Computed values

Crystal & Space group & Case & Functional & Remark & Result & expt. \\
\hline
orthorhombic copper diselenide (010)/tetragonal Cu2HgGeS4 (110) & - & - & r²SCAN+rVV10 & this method failed a lab check: work of separation & work of separation W_sep 0.62 J/m2 & - \\
InP & F-43m & - & HSE06 & - & electronic band gap calculated with SOC 1.39 eV & band gap 1.34 eV (298 K) \\
P63/mmc Ru(0001) on Cmcm AgCuS(001) & - & - & r²SCAN+rVV10 & this method failed a lab check: work of separation & work of separation W_sep 2.83 J/m2 & - \\
Ti2Ga3 on Cd2SeTe(110) & - & - & r2SCAN & - & interfacial energy σ 0.75 J/m2 & - \\
Pt substituting for Co at the type-A CoSi2(111)/Si(111) interface & - & areal density 1.95 × 10¹⁴ cm⁻² & r2SCAN & another sort of site lies lower; the contact is strongly strained; an idealized interface; this method failed its lab check & dopant energy at the interface relative to that in bulk CoSi2 0.49 eV & - \\
I41/amd Sn(100) on C2/c Ta2O5(100) & - & - & r²SCAN+rVV10 & this method failed a lab check: work of separation & work of separation W_sep 0.46 J/m2 & - \\
Y in place of Ni at the interface of NiSi(101) on Si(111) & - & 1.95×10¹⁴ per cm² & r2SCAN & another sort of site lies lower; a lone dopant may differ; an idealized interface; this method failed its lab check & dopant energy at the interface relative to that in bulk NiSi -2.77 eV; ΔΦ_Bn (doped − undoped) -0.26 eV & - \\
Pnma NiSi(001) on P-3m1 CaMg2Sb2(10-11) & - & - & r²SCAN+rVV10 & this method failed a lab check: work of separation & work of separation W_sep 1.15 J/m2 & - \\
film of cubic lanthanum hafnate (110) on trigonal BaMg2P2 (0001) & - & - & r²SCAN+rVV10 with HSE06 band edges & - & VBO (La2Hf2O7 relative to BaMg2P2) -3.09 eV; CBO (La2Hf2O7 relative to BaMg2P2) 1.06 eV & - \\
P4/nmm WO3(001) on I-42m NiSi3P4(100) & - & - & r²SCAN+rVV10 & - & minimum atom–atom distance between film and substrate 1.59 Å; interface dipole Δ 1.09 eV & - \\
gallium nitride with an amorphous Tm0.7Al0.3O0.91N0.39 overlayer & - & - & dielectric-dependent PBE0 & a learned potential made the glass; 4f levels left out & computed dielectric film band gap (E_g) 4.202 eV & - \\
Ti5Te4/3C-SiC (110) Schottky junction & - & - & r2SCAN & - & interfacial energy σ 1.73 J/m2 & - \\